{"formula": "SiB6", "sg": "R-3m, no. 166", "xc": "DFT (r2SCAN)", "electronic density of states at the Fermi level N(EF) [per eV per atom]": 0.22}